{"compound": "Sr-Zn-Ga compound SrZn3Ga2", "space_group": "P6/mmm", "system": "neutral O in an interstitial position, supercell of 36 atoms", "method": "r²SCAN", "density of states within about 0.4 eV of the Fermi level [states/eV per atom]": 0.295}
{"compound": "La3BiS2", "space_group": "P-3m1", "system": "(11-20) surface, 6.4 Å film", "method": "GGA-PBEsol", "surface energy [J/m²]": 0.98}
{"compound": "Ba-Sn-Bi compound Ba4Sn2Bi5", "space_group": "P2/m", "method": "HSE06", "volume [Å³ per atom]": 37.9}
{"compound": "zirconium aluminum carbide Zr3AlC", "space_group": "Cmcm", "system": "neutral native C interstitial, 30-atom cell, chemical potentials of the pure elements", "method": "r2SCAN+SOC", "remark": "doubtful: it includes the strain energy of another functional's geometry", "formation energy [eV]": -0.34}
{"compound": "BiSrO2Br(010) surface", "space_group": "P2_1/m", "system": "d_slab = 6.4 Å", "method": "HSE12", "remark": "doubtful: the cell's symmetry or starting geometry may have kept it from a lower structure", "electron affinity [eV]": 1.49}
{"compound": "MoSeTe", "space_group": "Imm2", "system": "freestanding sheet, 2-layer slab", "method": "LDA", "ionization potential [eV]": 5.20}
{"compound": "La4Sb3O4", "space_group": "C2", "system": "neutral vacancy on the La sublattice (site 3 of 3), supercell of 33 atoms", "method": "HSE06", "density of states within about 0.4 eV of the Fermi level [states/eV per atom]": 0.177}
{"compound": "Mn2Fe4PdNi5", "space_group": "P2/m", "system": "Co substituting for Mn, 1 in 4", "method": "r²SCAN", "density of states within about 0.4 eV of the Fermi level [states/eV per atom]": 0.569, "spin polarisation near the Fermi level [%]": -48.53, "net spin moment of the cell [μB]": 45.02, "largest spin moment on one atom [μB]": 3.768}
{"compound": "Co-Ni-Cu compound Co10NiCu", "space_group": "P3m1", "system": "Ru at the Co position (site 2 of 10), x_Ru = 10%", "method": "HSE03", "density of states within about 0.4 eV of the Fermi level [states/eV per atom]": 0.393, "spin polarisation near the Fermi level [%]": -22.51, "net spin moment of the cell [μB]": 18.83, "largest spin moment on one atom [μB]": 2.092}
{"compound": "tantalum tin selenide TaSnSe2", "space_group": "P6_3/mmc", "method": "GGA-PBEsol", "elastic constant C44 [GPa]": 6.85, "Poisson's ratio (Hill average)": 0.336}
{"compound": "vanadium tantalum niobium carbide VTa3NbC5", "space_group": "R3m", "method": "r2SCAN+SOC", "remark": "doubtful: it includes the strain energy of another functional's geometry", "formation energy [eV per atom]": -0.67}
{"compound": "SnPbSSe(11-20) surface", "space_group": "R3m", "system": "d_slab = 10.5 Å", "method": "GGA-PBEsol", "remark": "doubtful: the cells may differ in a second way, such as a distortion that only some of them made, so their differences needn't come from the stated change", "surface energy [J/m²]": 0.42}
{"compound": "Cu3Au-type Pt3Mn", "system": "Al at the Pt position, on 1 of 24 sublattice sites", "method": "r²SCAN", "remark": "doubtful", "net spin moment of the cell [μB]": 35.1}
{"compound": "Pd-Ag compound Pd3Ag4", "space_group": "Immm", "system": "(100) surface plane, d_slab = 7.0 Å", "method": "HSE06", "density of states within about 0.2 eV of the Fermi level [states/eV per atom]": 0.283}
{"compound": "W-Ir compound WIr", "space_group": "P4/mmm", "system": "(110) surface plane, d_slab = 7.8 Å", "method": "r2SCAN+SOC", "density of states within about 0.2 eV of the Fermi level [states/eV per atom]": 0.890}
{"compound": "MgCdSSe", "space_group": "Pm", "method": "r²SCAN", "formation energy [eV per atom]": -1.17}
{"compound": "tantalum vanadium silicide Ta3V3Si2", "space_group": "R32", "method": "GGA-PBEsol", "bulk modulus [GPa]": 205}
{"compound": "Sc-Fe-In compound Sc4FeIn3", "space_group": "P4/mmm", "method": "r2SCAN+rVV10", "theoretical band gap [eV]": 0.00}
{"compound": "Hf8CN5", "space_group": "Cm", "system": "neutral vacancy on the Hf sublattice (site 6 of 8), supercell of 28 atoms", "method": "r²SCAN", "mean outward shift of the defect site's first shell of neighbours [Å]": 0.086, "largest shift of a host atom [Å]": 0.177}
{"compound": "Rh-Ni compound RhNi3", "space_group": "I4/mmm", "system": "(100) surface plane, d_slab = 7.1 Å", "method": "vdW-DF2", "work function [eV]": 5.36}
{"compound": "Rh-Co compound RhCo", "space_group": "I4_1/amd", "system": "(110) surface plane, d_slab = 5.1 Å", "method": "GGA-PBEsol", "net magnetic moment [μB per atom]": 1.32}
{"compound": "Hf3Se2Te4", "space_group": "P3m1", "system": "neutral vacancy on the Se sublattice (site 1 of 2), supercell of 36 atoms", "method": "r2SCAN+D3(BJ)", "remark": "doubtful", "density of states within about 0.4 eV of the Fermi level [states/eV per atom]": 0.271}
{"compound": "Sr2PdIn2Sn4", "space_group": "I4/mmm", "system": "neutral In-on-Sn antisite, 36-atom cell, from the pure elements", "method": "HSE06", "remark": "doubtful: it includes the strain energy of another functional's geometry", "formation energy [eV]": -0.17}
{"compound": "Ca-Cu-Al compound CaCu2Al", "system": "thin (11-20)-oriented layer, ~10 Å thick, outermost Al replaced by Si", "method": "SCAN+rVV10", "density of states within about 0.2 eV of the Fermi level [states/eV per atom]": 0.433}